triclinic Sn₅Cd₃Zn₃GeAs₁₂ (space group No. 1)
functional: PBEsol
energy relative to the composition-weighted average of ZnCdGe₂As₄ and ZnCdSn₂As₄ in their P1 forms: 3.900 meV atom⁻¹